DFT results

With r²SCAN with spin–orbit coupling, we obtain for NiPt$_{8}$Cu$_{2}$ (space group C2/m) a magnetocrystalline anisotropy constant of 0.12 MJ/m³, a magnetocrystalline anisotropy energy of 0.12 meV per magnetic atom and a spin-only saturation magnetization μ₀M_s of 0.13 T.
With r²SCAN with spin–orbit coupling, we obtain for MoNi12Sb3 (space group P4/mmm) a magnetocrystalline anisotropy constant of 0.054 MJ/m³ and a magnetocrystalline anisotropy energy of 0.0095 meV per magnetic atom.
Calculations on HfTaMoO$_{6}$ (space group P$\bar{3}$1c) with r²SCAN with spin–orbit coupling yield a magnetocrystalline anisotropy constant of 0.32 MJ/m³ and a magnetocrystalline anisotropy energy of 0.22 meV per magnetic atom.
Calculations on Cr2CoC (space group Pnma) with r²SCAN with spin–orbit coupling yield a magnetocrystalline anisotropy constant of 0.63 MJ/m³ and a magnetocrystalline anisotropy energy of 0.078 meV per magnetic atom.
Calculations on V11Fe (space group Immm) with r²SCAN with spin–orbit coupling yield a magnetocrystalline anisotropy constant of 0.012 MJ/m³ and a magnetocrystalline anisotropy energy of 0.0024 meV per magnetic atom.
With r²SCAN with spin–orbit coupling, we obtain for CrRuRh2 (space group Pmm2) a magnetocrystalline anisotropy constant of 0.38 MJ/m³ and a magnetocrystalline anisotropy energy of 0.13 meV per magnetic atom.
With r²SCAN with spin–orbit coupling, we obtain for TiFe$_{4}$Ga$_{3}$ (space group Pmmm) a magnetocrystalline anisotropy constant of 0.30 MJ/m³, a magnetocrystalline anisotropy energy of 0.050 meV per magnetic atom, an anisotropy field of 0.77 T, a κ (magnetic hardness) of 0.62 and a theoretical maximum energy product of 194 kJ/m³.
With r²SCAN with spin–orbit coupling, we obtain for CrFe4Co (space group P4/mmm) a magnetocrystalline anisotropy constant of -0.25 MJ/m³ and a magnetocrystalline anisotropy energy of -0.018 meV per magnetic atom.
Calculations on V$_{3}$Fe$_{2}$ (space group P4/mmm) with r²SCAN with spin–orbit coupling yield a magnetocrystalline anisotropy constant of 0.088 MJ/m³, a magnetocrystalline anisotropy energy of 0.0070 meV per magnetic atom, an anisotropy field of 0.90 T, a κ (magnetic hardness) of 1.36 and a theoretical maximum energy product of 12 kJ/m³.
Calculations on YFeGe$_{2}$O$_{7}$ (space group C2/m) with r²SCAN with spin–orbit coupling yield a magnetocrystalline anisotropy constant of 0.12 MJ/m³ and a magnetocrystalline anisotropy energy of 0.11 meV per magnetic atom.
Calculations on ZrTi$_{4}$Fe$_{5}$ (space group P4/mmm) with r²SCAN with spin–orbit coupling yield a magnetocrystalline anisotropy constant of 0.12 MJ/m³.
Calculations on Ti$_{2}$V$_{11}$ (space group R$\bar{3}$m) with r²SCAN with spin–orbit coupling yield a magnetocrystalline anisotropy constant of 0.017 MJ/m³ and a magnetocrystalline anisotropy energy of 0.0050 meV per magnetic atom.
With r²SCAN with spin–orbit coupling, we obtain for Ca$_{2}$Ta$_{2}$VO$_{8}$ (space group C2/c) a magnetocrystalline anisotropy constant of 0.085 MJ/m³ and a magnetocrystalline anisotropy energy of 0.085 meV per magnetic atom.
With r²SCAN with spin–orbit coupling, we obtain for MnB$_{2}$ (space group Immm) a magnetocrystalline anisotropy constant of 0.37 MJ/m³ and a magnetocrystalline anisotropy energy of 0.15 meV per magnetic atom.
With r²SCAN with spin–orbit coupling, we obtain for CrICl$_{2}$ (space group C2/m) a magnetocrystalline anisotropy constant of 0.0095 MJ/m³ and a magnetocrystalline anisotropy energy of 0.0063 meV per magnetic atom.
Calculations on LiCrHfSe$_{4}$ (space group P2/m) with r²SCAN with spin–orbit coupling yield a magnetocrystalline anisotropy constant of 0.024 MJ/m³ and a magnetocrystalline anisotropy energy of 0.024 meV per magnetic atom.
With r²SCAN with spin–orbit coupling, we obtain for Al2CrO5 (space group Cmcm) a magnetocrystalline anisotropy constant of 0.067 MJ/m³ and a magnetocrystalline anisotropy energy of 0.033 meV per magnetic atom.
With r²SCAN with spin–orbit coupling, we obtain for K$_{2}$MnS$_{2}$ (space group Ibam) a magnetocrystalline anisotropy constant of 0.0061 MJ/m³.
Calculations on SrAg2MnS4 (space group I-42m) with r²SCAN with spin–orbit coupling yield a magnetocrystalline anisotropy constant of 0.39 MJ/m³, a magnetocrystalline anisotropy energy of 0.42 meV per magnetic atom, an anisotropy field of 4.4 T, a κ (magnetic hardness) of 3.14 and a theoretical maximum energy product of 10 kJ/m³.
Calculations on Ti$_{4}$Mn$_{3}$Ru (space group Pmmm) with r²SCAN with spin–orbit coupling yield a magnetocrystalline anisotropy constant of 0.0074 MJ/m³ and a magnetocrystalline anisotropy energy of 0.0017 meV per magnetic atom.
Calculations on FeRh$_{2}$Ir (space group I4/mmm) with r²SCAN with spin–orbit coupling yield a magnetocrystalline anisotropy constant of 0.0004 MJ/m³ and a magnetocrystalline anisotropy energy of 0.0001 meV per magnetic atom.
With r²SCAN with spin–orbit coupling, we obtain for CoIrGaAl (space group P4mm) a magnetocrystalline anisotropy constant of 0.021 MJ/m³ and a magnetocrystalline anisotropy energy of 0.0065 meV per magnetic atom.
Calculations on VWMnCo9 (space group R3m) with r²SCAN with spin–orbit coupling yield a magnetocrystalline anisotropy constant of -2.06 MJ/m³ and a magnetocrystalline anisotropy energy of -0.16 meV per magnetic atom.
Calculations on Mn$_{2}$Ni$_{3}$Si (space group P6$_{3}$/mmc) with r²SCAN with spin–orbit coupling yield a magnetocrystalline anisotropy constant of 0.25 MJ/m³ and a magnetocrystalline anisotropy energy of 0.055 meV per magnetic atom.
With r²SCAN with spin–orbit coupling, we obtain for bct Fe$_{3}$B a magnetocrystalline anisotropy constant of 0.063 MJ/m³ and a magnetocrystalline anisotropy energy of 0.0052 meV per magnetic atom. Experimentally, it has a magnetic anisotropy constant of -0.32 MJ/m³ (tetragonal, 298 K).
Calculations on NiCu (space group Pmmn) with r²SCAN with spin–orbit coupling yield a magnetocrystalline anisotropy constant of 1.00 MJ/m³, a magnetocrystalline anisotropy energy of 0.14 meV per magnetic atom, an anisotropy field of 8.7 T, a κ (magnetic hardness) of 3.87 and a theoretical maximum energy product of 17 kJ/m³.
Calculations on Cr13Mn3 (space group Amm2) with r²SCAN with spin–orbit coupling yield a magnetocrystalline anisotropy constant of 0.039 MJ/m³.
With r²SCAN with spin–orbit coupling, we obtain for Fe$_{2}$Zn$_{5}$ (space group P4/mbm) a magnetocrystalline anisotropy constant of 0.0050 MJ/m³ and a magnetocrystalline anisotropy energy of 0.0015 meV per magnetic atom.
With r²SCAN with spin–orbit coupling, we obtain for CaMn2HfO6 (space group R3) a magnetocrystalline anisotropy constant of -0.0063 MJ/m³ and a magnetocrystalline anisotropy energy of -0.0023 meV per magnetic atom.
With r²SCAN with spin–orbit coupling, we obtain for MnZn$_{5}$ (space group P4/mmm) a magnetocrystalline anisotropy constant of 0.026 MJ/m³, a magnetocrystalline anisotropy energy of 0.014 meV per magnetic atom, an anisotropy field of 0.14 T, a κ (magnetic hardness) of 0.38 and a theoretical maximum energy product of 36 kJ/m³.
Calculations on V$_{4}$GeSiN$_{2}$ (space group P$\bar{6}$m2) with r²SCAN with spin–orbit coupling yield a magnetocrystalline anisotropy constant of 0.011 MJ/m³ and a magnetocrystalline anisotropy energy of 0.0016 meV per magnetic atom.
Calculations on FeCo$_{5}$Ga$_{4}$ (space group P4/mmm) with r²SCAN with spin–orbit coupling yield a magnetocrystalline anisotropy constant of -0.25 MJ/m³ and a magnetocrystalline anisotropy energy of -0.031 meV per magnetic atom.